Computed values

## NbO2(OCN) (#8)
DFT-r2SCAN results
static dielectric constant κ: 17.4

## Hf2TaSi2 (P4/mbm), wavelength: 633, thickness: 10
PBEsol, for the best-conducting or the mean polarisation results
remark: above a zero of ε1 at 0.80 eV that is too damped to count
lowest plasmon energy ħω_p (highest-conductivity or averaged polarization): 18.97 eV

## E-type Tb2Si2O7 (#62)
DFT-r2SCAN results
ρ_calc: 5.70 g/cm³
signed distance to the hull of all other phases (positive above): -20 meV/atom
experiment: Tb2Si2O7 (P-1): density = 5930 kg/m³ (293 K)

## Cu2AgAu7AlO2 (#156)
r2SCAN+rVV10 results
V/N: 14.6 Å³/atom

## BH (#69)
isotropic Eliashberg theory in r2SCAN results
isotropic Eliashberg T_c (r2SCAN): 0.0 K

## rubidium aluminum titanium oxide RbAlTiO4 (#4)
DFT-r2SCAN results
ρ_calc: 2.88 g/cm³
signed distance to the hull of all other phases (positive above): 7 meV/atom
crystal binding energy relative to isolated atoms: 5.96 eV atom⁻¹

## CsGaSBr2 (#29)
DFT-r2SCAN results
V/N: 35.3 Å³/atom

## SrHgCd intermetallic (#194)
DFT-r2SCAN results
V/N: 28.9 Å³/atom

## LiNi2Al4 intermetallic (#141)
DFT-r2SCAN results
net magnetic moment μ: 0.00 Bohr magnetons per atom

## CsRb2I6Br (#8)
r2SCAN+rVV10 results
formation energy per atom: -1.08 eV atom⁻¹

## SrMgBi2 intermetallic (#139)
r2SCAN+rVV10 results
formation energy per atom: -0.73 eV atom⁻¹

## Eu3MgSi2O8 (#15)
a learned potential, Reuss's bound at 300 K, on a structure that the potential relaxed and DFT didn't results
MLIP-predicted bulk modulus (Reuss average) at 300 K: 108.2 GPa

## KCu4P2 (R-3m)
r2SCAN+rVV10 results
formation energy per atom: -0.26 eV atom⁻¹

## AgAl intermetallic (#198), compare: mixture
DFT-PBEsol results
band gap calculated with the PBEsol functional: 0.00 eV

## lithium aluminum iodide LiAlI4 (#31)
r2SCAN+rVV10 results
formation energy per atom: -0.94 eV atom⁻¹

## thorium copper silicide ThCuSi (#194)
DFT-PBE results
ρ_calc: 8.82 g/cm³
signed distance to the hull of all other phases (positive above): -106 meV/atom
crystal binding energy relative to isolated atoms: 5.44 eV atom⁻¹
Fermi-level density of states: 1.20 per eV per atom

## calcium gold phosphide CaAuP (#194)
HSE06 with spin-orbit coupling results
E_g (HSE06+SOC): 0.00 eV

## Na3Sb(AsF6)2F6 (P312)
DFT-r2SCAN results
formation energy per atom: -2.63 eV atom⁻¹

## yttrium nickel beryllium silicide YNiBeSi (#63)
DFT-PBEsol results
ρ_calc: 5.14 g/cm³
Fermi-level density of states: 0.50 per eV per atom

## Li11Si6As5Te22 (#5)
r2SCAN+rVV10 results
ρ_calc: 4.78 g/cm³
signed distance to the hull of all other phases (positive above): 51 meV/atom
crystal binding energy relative to isolated atoms: 3.10 eV atom⁻¹

## PtRhSeBr5 (P-1)
r2SCAN+rVV10, averaged at 300 K results
direction-averaged hole mass: 2.48 m₀

## GaTeBr (#156)
r2SCAN+rVV10 results
average electron effective mass: 0.42 m₀

## ZnGa2SiN4 (#121)
DFT-HSE06 results
calculated min. direct gap: 3.94 eV
ρ_calc: 5.56 g/cm³
signed distance to the hull of all other phases (positive above): 13 meV/atom

## SrSn(CO3)2 (#160)
DFT-HSE06 results
calculated E_gap: 3.74 eV

## Heusler HoPd2Pb
DFT-r2SCAN results
ρ_calc: 12.27 g/cm³
signed distance to the hull of all other phases (positive above): 18 meV/atom
Fermi-level density of states: 0.46 per eV per atom

## RbGeH3 (R3m)
G₀W₀@r2SCAN results
min. E_g^dir (G0W0, r2SCAN start): 5.15 eV
lowest direct bandgap relative to the fundamental bandgap (one-shot GW from r2SCAN): 0.00 eV

## silver bromide AgBr (#65)
DFT-r2SCAN results
net magnetic moment μ: 0.00 Bohr magnetons per atom

## La4Ge3S12 (#161)
r2SCAN+rVV10 with independent particles and HSE06's gap results
independent-particle electronic dielectric constant: 6.38
Abbe number: 13.3
difference in optical absorption threshold between polarizations: 0.04 eV
photovoltaic efficiency limit for an absorber thickness of 500 nm: 3.1 %
abs. coeff. (589 nm): 0.00 per μm

## Tl4BaI6 (P4/mnc)
r2SCAN+rVV10 results
V/N: 40.4 Å³/atom

## Heusler Rh2HfAl
DFT-r2SCAN results
net magnetic moment μ: 0.00 Bohr magnetons per atom

## WIrGa (F-43m)
r2SCAN+rVV10 results
V/N: 17.0 Å³/atom

## lithium barium strontium fluoride Li2BaSrF6 (#225)
DFT-r2SCAN results
ρ_calc: 4.92 g/cm³
signed distance to the hull of all other phases (positive above): 34 meV/atom
crystal binding energy relative to isolated atoms: 5.00 eV atom⁻¹